First-principles data

Compound & Symmetry & System & Method & Remark & Result \\
\hline
ZnCd$_2$Hg$_3$Te$_6$ & P1, triclinic & - & r²SCAN & - & mean distance from Cd to its 4 nearest neighbours 2.841 Å \\
RuCoNi & P2$_1$/m, monoclinic & (0 0 1) face, 12.3 Å thick film & r2SCAN+rVV10 & doubtful: it includes the strain energy of another functional's geometry & surface energy 2.77 J/m2 \\
HfSSe & P3m1, trigonal & 2D sheet, 1 layer thick & HSE06@PBE & - & electron affinity 4.60 eV \\
GeSi$_3$ & Fmm2, orthorhombic & (1 0 0) face, 11.7 Å thick hydrogen-passivated film & rSCAN & doubtful: it includes the strain energy of another functional's geometry & surface energy relative to the bulk and H2 molecules 0.195 J/m² \\